First-principles data

compound & space group & case & theory & result \\
\hline
Au₅Ta (10-10) surface & P-62m, hexagonal & t_film = 4.3 Å & HSE12s & density of states within about 0.2 eV of the Fermi level 0.711 states/eV per atom \\
titanium trialuminide & I4/mmm, tetragonal & niobium substituting for titanium (site 2 of 2), with 12.5% niobium & DFT (PBEsol) & density of states within about 0.4 eV of the Fermi level 0.362 states/eV per atom \\